We ran PET-OMat-S (machine-learned potential) on RuIrCo₂ (space group C2/m) and found that its compression modulus is 208 GPa. We ran PBE+D3(BJ) on HfReS₂Se₂ (space group P3m1) and found that its crystal density is 7.927 g cm⁻³, its mean distance to the closest neighbouring atom is 2.511 Å, its a-axis length is 3.430 Å, its lattice parameter c is 12.07 Å and its ⟨dNN⟩ (Hf site, 6-fold coordination) is 2.587 Å. We ran r²SCAN on TaMoSe₄ (space group P6̄m2) (+3% biaxial strain parallel to (0001), zero out-of-plane strain) and found that its computed band gap is 0.00 eV. We ran r²SCAN on Ga₅AlP₆ (space group C222) (biaxially strained by +1.2% in the (001) plane) and found that its first-shell Ga bond distance (max.) is 2.375 Å and its strain perpendicular to the (001) plane is -1.056 %. When SnSiC₂ (space group R3m) is calculated with PBE, the hole conductivity effective mass (directional harmonic mean) is 0.407 m₀. We ran PBEsol on HfTaNb₄N₆ (space group Pm) (-3.6% strain applied along the [010] axis) (remark: doubtful: it relaxed to a cell whose proportions differ from the given one's by over 8%) and found that its average DOS within approximately ±0.4 eV of the Fermi level is 0.276 states/eV per atom, its energy relative to the unstrained structure is 24.60 meV per atom and its applied uniaxial stress (σ > 0 for tension) is -20.37 GPa. We ran PBEsol on silica (space group Cc) (remark: doubtful) and found that its hole conductivity effective mass (directional harmonic mean) is 2.485 m₀. When GeSnO₄ (space group Cmmm) (+1.5% strain applied along the [010] axis) is calculated with PBEsol, the energy relative to the unstrained structure is 2.676 meV per atom and the applied uniaxial stress (σ > 0 for tension) is 5.634 GPa.